- V_O defect in the vicinity of the interface between HfO₂/SiO₂ and Si₀.₇₅Ge₀.₂₅(001) coherently strained to Si, 2.6 Å into the amorphous SiO2 from interface 1, the upper (001) face of Si0.75Ge0.25 against SiO2, total charge 0, reaction: among the atoms of Si-Si + a free H atom, a step that breaks Si-H and forms Si-Si and Si-H: LC-ωPBE (remark: one path at one site in one model; the start was held apart, and is no minimum; not checked against measurements) reaction energy (final less initial state) -2.41 eV
- the product complex of the gas-phase ligand exchange Pt(CH3)Cl(CO)2 + Al(CH3)3 → Pt(CH3)2(CO)2 + Al(CH3)2Cl, singlet: PBE0-D3(BJ)//ωB97X-D3(BJ) (remark: not checked against measurements) enthalpy at 298 K relative to the separated reactants -120.1 kJ/mol
- antipolar orthorhombic (Pbca) HfO2 with Al on 6.25% of the cation sites and Ta on 6.25% of the cation sites, clamped to the polar phase's (001) plane at 0% biaxial strain, in its own lowest orientation, one quasi-random Hf28Al2Ta2O64 cell: r2SCAN (remark: not checked against measurements) energy relative to the polar Pca21 film 15.3 meV per formula unit
- AlH(CH₃)₂ + TiCl₄ → AlH(CH₃)Cl + Ti(CH₃)Cl₃ TS (ligand exchange, gas phase), reaction path with spin multiplicity 1: ωB97X-D3(BJ) Al-C distance (breaking bond) 2.81 Å, Al-C Mayer bond order (breaking bond) 0.14, Ti-Cl distance (breaking bond) 3.40 Å, Ti-Cl Mayer bond order (breaking bond) 0.09, Al-Cl distance (forming bond) 2.12 Å, Al-Cl Mayer bond order (forming bond) 1.08
- 6-atom Mn cluster on H-terminated Ru(0001), H in fcc sites at full monolayer coverage: r2SCAN+rVV10 (remark: this method missed its lab check; reactions weren't searched for, so a lower one may exist) energy of a form that breaks surface bonds, relative to the lowest intact form -1.93 eV
- wurtzite aluminum nitride, silver incorporated on the aluminum sublattice, charge 0, spin 1, about C1 symmetry, nucleus: Al with 4 N at 1.88 to 1.90 Å, 4.59 Å from the atom with the most spin: r2SCAN on HSE06 geometries (remark: the isotropic part lacks core polarization) isotropic ²⁷Al hyperfine coupling a -7.36 MHz, axial ²⁷Al hyperfine coupling b (A∥ = a + 2b) 0.32 MHz
- α-cristobalite SiO2(101) with 4.9 single silanols per nm², band of the O-H stretch of hydrogen-bonded OH bonded to Al and Si (one mode per cell) at the reacting site after the step O-SiMe3* + AlCl3 → O-AlCl2* + SiMe3Cl (earlier: SiMe3(NMe2) binds at O-H and loses NMe2 as HNMe2), 1.6 nm² cell: PBEsol (remark: the product may have lower forms) mean length of the stretching bonds 1.029 Å
- non-crystalline Ga-Zn oxide of metal composition Ga:Zn = 1:1, O atom (bonded to 3 Ga; 3.84 Å from the defect) at interstitial H (charge -1; as H on metal; nearest metals Zn at 1.7 Å, Ga at 1.8 Å, Zn at 3.1 Å, Zn at 3.2 Å and Ga at 3.2 Å): r2SCAN (remark: such values missed their lab check; a learned potential made the glass; usually not the lowest form at this charge) quadrupole coupling C_Q of ¹⁷O 5.16 MHz, field-gradient asymmetry η 0.36
- Si0.5Ge0.5(100)-(2×1), with one F on each dimer atom, etch step F2(g) → F (on a further Ge) + F (on the site's own Ge), with none of the surface's bonds parted, though Si-Ge is stretched to 2.9 Å (the first reaction of F2 near the Ge-Si dimer bond of (*Ge)2(*SiF)GeF), 1.22 nm² cell: r2SCAN+rVV10 (remark: not checked against measurements; one random arrangement of the alloy) adsorption energy before reaction (negative if bound) -0.22 eV
- amorphous multicomponent oxide with In, Ga and Zn cations in a mole ratio of 1:3:2, O atom (bonded to 1 In, 2 Ga and 1 Zn; 2.81 Å from the defect) at an O vacancy holding one H (charge -1; as H on metal; the missing O was bonded to 2 Ga and 1 Zn; nearest metals Ga at 1.6 Å, Zn at 1.7 Å, Ga at 1.9 Å, Ga at 2.9 Å and Zn at 3.4 Å): LAK on r2SCAN geometries (remark: such values missed their lab check; a learned potential made the glass; it may ionize in a larger cell; metals trap two of the electrons, and in HSE06 such forms are almost never as stable as charge +1) quadrupole coupling C_Q of ¹⁷O 1.64 MHz
- o-hafnium oxide in Pca2₁, magnesium incorporated on the hafnium sublattice adjacent to magnesium incorporated on the hafnium sublattice, charge -1, spin 1/2, about C1 symmetry, nucleus: Mg with 6 O at 2.05 to 2.30 Å, part of the defect, 3.19 Å from the atom with the most spin: r2SCAN on HSE06 geometries (remark: this charge is never the stable one; the electron may be partly the host's own) quadrupole coupling eQVzz/h of ²⁵Mg -7.57 MHz, net spin on the atom (in its Voronoi cell) 0.008 electrons
- WC (tungsten carbide) in P6̄m2, iron incorporated on the tungsten sublattice: optB86b-vdW on r2SCAN geometries (remark: not checked against measurements) solution energy (against bulk Fe and bulk W) 1.95 eV
- SiH₃CH₃(ads) → SiH₂CH₃(ads) + H(ads) on Si-terminated tetragonal WSi₂(112), N(CH₃)₂-precovered at 4.0 nm⁻², 1.24 nm² surface supercell: rev-vdW-DF2 (remark: this method missed its lab check on clean surfaces' barriers; it binds differently on the clean surface) energy of the transition state less that on the clean surface, both relative to the gas 0.64 eV
- MgO (magnesium oxide) in Fm3̄m, carbon incorporated on the oxygen sublattice, μ_tot(q = 0) = 2 μB, μ_tot(q = -1) = 1 μB: HISS (remark: such values missed their lab check) emission width at 0 K (electron capture at charge 0) 0.70 eV
- transition state of the gas-phase reaction Hf(MeCp)2(CH3)2 + cyclo[OSiH2OSiH2] → Hf(OSiH2OSiH2(cyclo[C(CH3)CHCHCHCH]))(MeCp)(CH3)2, singlet path; second reactant: a molecular model of a siloxane ring of two Si; surface modeled: silica: ωB97X-D3(BJ) Hf-C distance (breaking bond) 2.57 Å, Hf-C Mayer bond order (breaking bond) 0.65, Si-O distance (breaking bond) 1.90 Å, Si-O Mayer bond order (breaking bond) 0.57, Hf-O distance (forming bond) 2.12 Å, Hf-O Mayer bond order (forming bond) 0.53
- gallium on the silicon site near the interface of a-SiO₂ on a-InGaZnO₄, within a-SiO₂, 0.3 Å beyond interface 2, first shell of 4 O: HSE06 (remark: one site in one model; shallow levels aren't counted) stable charge with the Fermi level at the VBM of amorphous InGaZnO4 1 e, stable charge with the Fermi level at the CBM of amorphous InGaZnO4 -1 e
- gas-phase dissociative electron attachment e⁻ + AlMe2(NC4H8) → AlMe2⁻ + NC4H8, ligand: pyrrolidino: PBE0-D3(BJ)//ωB97X-D3(BJ) (remark: not checked against measurements) thermochemical threshold energy at 0 K 3.02 eV
- 3C-silicon carbide, iron incorporated on the silicon sublattice, 3C polytype, charge +2, spin 1, about Td symmetry, nucleus: C with 4 Si at 1.88 to 1.90 Å, 4.74 Å from the atom with the most spin, mean of 12 alike: r2SCAN on HSE06 geometries (remark: may be spin-contaminated) net spin on the atom (in its Voronoi cell) -0.010 electrons
- ferroelectric LiTaO3 in R3c, Sr on Li's site: r2SCAN Bader charge of the Sr atom (defect charge +1) 1.57 e
- Na/Y co-substituted ZnO in the layered hexagonal phase, kept flat, with cation-site fractions of 16.7% and 16.7%, respectively, zero stress, one Zn₃₂Na₈Y₈O₄₈ special quasirandom structure (SQS): r2SCAN+rVV10 volume per cation site 24.69 Å³, c/a ratio 1.280
- perfect crystal of fcc Cu, strained in tension perpendicular to (410) at 0 K, lateral lattice vectors frozen, shear not allowed, minimal cell and hence no slip, tensile stress > 0: PBEsol normal stress (at 18% strain) 22.3 GPa, normal stress (at 21% strain) 23.7 GPa, normal stress (at 24% strain) 24.7 GPa, normal stress (at 27% strain) 25.4 GPa, normal stress (at 30% strain) 25.9 GPa, normal stress (at 33% strain) 26.0 GPa
- free-standing (111) slab of polar orthorhombic (Pca21) Hf₀.₅Zr₀.₅O₂ with 6 cation layers, polar axis c, Hf and Zr in alternate planes, with 1 × (OH⁻ added on the positive face and H⁺ added on the negative face), doped with 2 Gd for Hf and 1 O vacancy per 45 Å² cell, dopants in the outermost cation layer at the polarization's positive face: LDA on r2SCAN+rVV10 geometries (remark: not checked against measurements; includes a lasting rearrangement of the host; sensitive to the arrangement of H) change on doping in the vacuum-level step (polarization's positive face minus polarization's negative face) -0.90 eV
- non-crystalline In-Zn oxide of metal composition In:Zn = 1:2, In atom (with a share of the trapped electrons; neighbours O at 2.10, 2.14 and 2.15 Å; nearest metal Zn at 2.64 Å; 2.72 Å from the defect) at interstitial H (charge -1; as a hydroxyl; nearest metals Zn at 2.2 Å, Zn at 2.4 Å, Zn at 2.5 Å, In at 2.7 Å and In at 2.7 Å): HSE06 ΔSCF on r2SCAN geometries (remark: not checked against measurements; a learned potential made the glass; metals trap two of the electrons, and in HSE06 such forms are almost never as stable as charge +1; includes a lasting rearrangement of the glass; without the cell's charged background, about 0.2 eV higher per unit of positive charge) core-level In 3d binding-energy shift (relative to its element's mean in the defect-free film) -0.02 eV
- WO₃ in the amorphous state, reaction W-O + HBr → W-Br + H-O of one molecule with one W-O bond, at one 1.7 Å bond picked for a low transition state, with the attacked W bonded to 5 O, and the leaving O to 1 W, in the product: r2SCAN+rVV10 (remark: a learned potential made the glass; other bonds change too; its cells are open ones, with large voids; the attacked bond doesn't fully break) distance from the attacked W to the leaving O 1.84 Å, distance from the attacked W to the molecule's Br 2.60 Å, distance from the molecule's Br to the transferred H 4.01 Å, distance from the leaving O to the transferred H 0.99 Å
- F-43m AlSb with [Si_Sb] = 1.1×10²¹ cm⁻³ (6.25% of Sb sites), periodic doping, neutral charge state, lattice vectors held at pristine r2SCAN+rVV10 values, SOC off: LAK on r2SCAN geometries (remark: the same calculation in HSE06 missed its lab check) optical effective mass of the holes 0.450 m_e, unscreened plasma energy 1.81 eV
- initial complex formed between NiCl₂ and SiCl₂ in the gas phase en route to the insertion product Ni(SiCl₃)Cl, triplet spin state: ωB97X-D3(BJ) entropy at 298 K and 1 bar relative to the separated reactants -150.3 J/(mol K), Ni-Cl distance (additional bond between the two reactants) 2.37 Å, Ni-Cl Mayer bond order (additional bond between the two reactants) 0.47, total Hirshfeld charge on the first reactant's atoms -0.06 e, net spin population on the first reactant's atoms 1.88
- clean (100)-oriented silver surface, recoil ejection of Ag from the surface, out-of-plane outward kick to the highest-lying Ag, surface bonds 8 Ag-Ag, 1.33 nm² cell, T 0 K: r2SCAN molecular dynamics (remark: not checked against measurements) outward kinetic energy left to the Ag once it has escaped (estimated after a recoil of 3.781 eV) 0.11 eV, outward kinetic energy left to the Ag once it has escaped (estimated after a recoil of 5.028 eV) 1.47 eV
- (111)-oriented germanium in which every top surface atom carries one H atom, etch step (*Ge)2GeF2 + HF(g) + HF(g) → (*Ge)GeF3 + *GeH + HF(g) (HF breaking the Ge-Ge back bond, with a second HF as the proton's relay; once the site has reacted with 1 HF), 1.25 nm² supercell: r2SCAN+rVV10 Ge-F distance at the transition state (a bond that the reaction forms) 1.97 Å, F-H distance at the transition state (a bond that the reaction forms) 1.11 Å, Ge-H distance at the transition state (a bond that the reaction forms) 1.77 Å, F-H distance at the transition state (a bond that the reaction breaks, shorter of two) 1.18 Å, F-H distance at the transition state (a bond that the reaction breaks, longer of two) 1.26 Å, Ge-Ge distance at the transition state (a bond that the reaction breaks) 3.07 Å
- interstitial F in amorphous In-Ga oxide (In:Ga = 2:1), mean over sites: HISS (remark: a learned potential made the glass; not checked against measurements; a lower hop is often missed; one hop doesn't show how mobile it is) lowest single-hop barrier (charge -1, F moves to another place) 1.01 eV
- non-crystalline In-Zn oxide of metal composition In:Zn = 2:1, H atom (neighbours In at 1.84 Å (which has 4 O), In at 1.85 Å (4 O); nearest O at 2.55 and 2.58 Å) at an O vacancy holding two H (charge 0; as two H on metals; the missing O was bonded to 3 In and 1 Zn; nearest metals In at 2.0 Å, In at 2.1 Å, In at 2.4 Å, Zn at 2.7 Å and In at 3.3 Å): LAK on r2SCAN geometries (remark: such values missed their lab check, which had only other elements; a learned potential made the glass) quadrupole coupling C_Q of ²H 0.074 MHz, field-gradient asymmetry η 0.08
- (101) ZnF₂, reaction Zn* + F* + Al(CH3)3(g) → Zn(CH3)* + AlF(CH3)2(g) at a top Zn atom (originally bonded to 5 F), surface unit cell of 1.32 nm²: r2SCAN+rVV10 (remark: not checked against measurements) reaction energy of the ligand's uptake -0.09 eV
- reaction RhCp(CO)2(g) + 1/2 CH3OH(g) → Rh(s) + CpH(g) + 1/2 HCHO(g) + 2 CO(g): r2SCAN+rVV10//rev-vdW-DF2 (remark: this method missed its lab check, putting depositions too far uphill) electronic reaction energy 2.13 eV, reaction free energy with each gas at 1 bar (200 °C) 0.60 eV, reaction free energy with each gas at 1 bar (300 °C) 0.32 eV, reaction free energy with each gas at 1 bar (400 °C) 0.05 eV